{"formula": "Lu2AuAlSe5", "sg": "P3m1", "case": "at 2 GPa", "xc": "TPSS", "N(E) within ~0.2 eV of EF [states/eV per atom]": 0.147}
{"formula": "SnZrSr2O6", "sg": "Fm-3m, no. 225", "xc": "B3LYP", "computed energy gap [eV]": 6.3}
{"formula": "TiZrSr2O6", "sg": "P4/mbm, no. 127", "xc": "r2SCAN", "remark": "doubtful: it includes the strain energy of another functional's geometry", "formation enthalpy [eV per atom]": -3.5}
{"formula": "low cristobalite (SiO2)", "xc": "HSE06@PBE", "computed energy gap [eV]": 7.3, "lab value": "SiO2 (quartz, P3121): band gap 9.0 eV (approximate)"}
{"formula": "In4As3Sb", "sg": "Amm2, no. 38", "case": "(001)-plane biaxial strain: -3%", "xc": "PBE", "E(ε) − E(0) [meV/atom]": 12.15, "mean in-plane stress σ∥ (positive = tensile) [GPa]": -2.153}
{"formula": "GaBAs2", "sg": "R3m", "xc": "PBE+D3", "volume per atom [Å^3/atom]": 18}
{"formula": "Re2La3O10", "sg": "C2/m, no. 12", "xc": "PBE", "remark": "doubtful: the average over energy may be far from the value at the Fermi level itself, and can even change the other way", "N(E) within ~0.4 eV of EF [states/eV per atom]": 0.183}
{"formula": "TaSiC2", "sg": "P3m1, no. 156", "case": "ordering with P3m1 symmetry, 25% of pairs unlike", "xc": "TPSS", "remark": "doubtful: it includes the strain energy of another functional's geometry", "formation enthalpy [eV per atom]": 0.0}
{"formula": "MgAgBO3", "sg": "P6_3/mmc, no. 194", "xc": "r2SCAN+rVV10", "remark": "doubtful", "directional harmonic mean hole mass ⟨1/mh*⟩⁻¹ [m0]": 1.260}
{"formula": "BaCoNiAs2", "sg": "I-4m2", "xc": "PBEsol", "remark": "doubtful", "largest on-site spin moment [Bohr magnetons]": 0.501}
{"formula": "Al2CaSi2", "sg": "P-3m1, no. 164", "xc": "r2SCAN", "N(E) within ~0.2 eV of EF [states/eV per atom]": 0.089, "melting point [K]": 1309, "lab value": "melting point 940 °C (congruent, approximate)"}
{"formula": "GeO2", "sg": "C2/c, no. 15", "case": "(001)-plane biaxial strain: -0.5%", "xc": "HSE06@PBE", "computed energy gap [eV]": 5.5, "lab value": "unstrained GeO2 (rutile, P42/mnm): band gap 4.68 eV"}
{"formula": "cristobalite-type BPO4", "sg": "I-4", "case": "+1% uniaxial strain along [100], other dimensions held", "xc": "HSE06@PBE", "computed energy gap [eV]": 9.5}
{"formula": "Li4GeO4", "sg": "Cmcm, no. 63", "xc": "r2SCAN+D3(BJ)", "remark": "doubtful: it includes the strain energy of another functional's geometry", "formation enthalpy [eV per atom]": -2.2}
{"formula": "Nb2CN", "sg": "R-3m", "xc": "AM05", "computed energy gap [eV]": 0.0}
{"formula": "AlB2-type WB2", "sg": "P6/mmm", "xc": "BLYP", "lowest zone-center optical phonon frequency (negative if imaginary) [cm^-1]": 122.8}